Computed values

Bi3Te4 (0001) surface (R-3m) by rev-vdW-DF2 -> WF 4.6 eV